Calculated properties

Pb3TiO5 in P21, no. 4, point defect Sn_Ti; the study of a defect (r²SCAN, against HSE06's band edges, with one trapped carrier's self-interaction removed); mid-gap defect formation energy in the most favourable chemical-potential limit 0.82 eV
CsBiHgSe3 in Cmcm, interstitial H; the study of a defect (r²SCAN+rVV10, against HSE06's band edges); mid-gap defect formation energy in the most favourable chemical-potential limit 1.05 eV
Cd4Se3S in Pmn21, interstitial K; the study of a defect (r²SCAN, against HSE06's band edges); mid-gap defect formation energy in the most favourable chemical-potential limit 0.57 eV; formation energy of the interstitial with the Fermi level at midgap, referenced to the pure element -0.95 eV
ordered Ge0.5Si0.5O2 in P3121, no. 152, point defect Al_Ge; the study of a defect (r²SCAN, against HSE06's band edges, with one trapped carrier's self-interaction removed); mid-gap defect formation energy in the most favourable chemical-potential limit 0.58 eV
Sn3GeO8 in Immm, F on O's site; the study of a defect (r²SCAN, against HSE06's band edges); mid-gap defect formation energy in the most favourable chemical-potential limit -1.03 eV
beta-SnS in Cmcm, interstitial O; the study of a defect (r²SCAN+rVV10, against HSE06's band edges); mid-gap defect formation energy in the most favourable chemical-potential limit 1.35 eV; formation energy of the interstitial with the Fermi level at midgap, referenced to the pure element -1.39 eV
β-arsenic telluride, point defect O_i; the study of a defect (r²SCAN+rVV10, against HSE06's band edges); mid-gap defect formation energy in the most favourable chemical-potential limit 1.28 eV; formation energy of the interstitial with the Fermi level at midgap, referenced to the pure element -0.88 eV
Zn2GaPN4 in I-4, no. 82, point defect P_N; the study of a defect (r²SCAN, against HSE06's band edges); mid-gap defect formation energy in the most favourable chemical-potential limit 2.42 eV; formation energy of the defect on its preferred site (Fermi level at midgap, most favourable chemical potentials) 2.42 eV
ordered Mg0.5Cd0.5SiP2 in I-4, no. 82, point defect H_i; the study of a defect (r²SCAN, against HSE06's band edges); mid-gap defect formation energy in the most favourable chemical-potential limit 1.36 eV
ordered In0.125Ga0.875Sb in F-43m, no. 216, point defect Fe_Ga; the study of a defect (r²SCAN+rVV10, against HSE06's band edges); mid-gap defect formation energy in the most favourable chemical-potential limit 1.21 eV; formation energy of the defect on its preferred site (Fermi level at midgap, most favourable chemical potentials) 1.21 eV
FeGeSi30 in P1, interstitial S; the study of a defect (r²SCAN, against HSE06's band edges); mid-gap defect formation energy in the most favourable chemical-potential limit 1.96 eV
CuAu-ordered In0.5Ga0.5Sb, point defect Mn_i; the study of a defect (r²SCAN+rVV10, against HSE06's band edges); mid-gap defect formation energy in the most favourable chemical-potential limit 1.59 eV; formation energy of the interstitial with the Fermi level at midgap, referenced to the pure element 1.30 eV
ordered Ga0.125Al0.875N in Cm, no. 8, point defect Sr_Ga; the study of a defect (r²SCAN, against HSE06's band edges, with one trapped carrier's self-interaction removed); mid-gap defect formation energy in the most favourable chemical-potential limit 4.28 eV
Th2Se5 in Pbcn, no. 60, point defect W_Th; the study of a defect (r²SCAN, against HSE06's band edges); mid-gap defect formation energy in the most favourable chemical-potential limit 3.77 eV
Ag4CdGe2S7 in Cc, no. 9, point defect H_i; the study of a defect (r²SCAN, against HSE06's band edges); mid-gap defect formation energy in the most favourable chemical-potential limit 1.06 eV
In5SnSb3Te in P1, interstitial C; the study of a defect (r²SCAN+rVV10, against HSE06's band edges); mid-gap defect formation energy in the most favourable chemical-potential limit 4.11 eV; formation energy of the interstitial with the Fermi level at midgap, referenced to the pure element 4.11 eV